crystal & space group & system & theory & ionization potential [eV] \\
\hline
Ga2S2Te(0 1 0) surface & Cc, monoclinic & film thickness 10.4 Å & DFT (r2SCAN) & 5.62 \\